{"formula": "4H-SiC", "case": "Mo substituting for Si, 4H polytype, charge +1, spin 1/2, on the quasi-cubic site of Si, about Cs symmetry, nucleus: Mo with 4 C at 1.97 to 2.01 Å, part of the defect and with the most spin", "xc": "HSE06", "remark": "transition-metal guests' couplings missed their lab check; the orbital term is left out, and may be large", "⁹⁵Mo principal hyperfine coupling constant of smallest magnitude [MHz]": 30.3, "principal value of A(⁹⁵Mo) second largest in magnitude [MHz]": 30.3, "⁹⁵Mo hyperfine A-tensor eigenvalue with the largest absolute value [MHz]": 110, "⁹⁵Mo Fermi-contact coupling A_FC (core-polarization part) [MHz]": 15.7}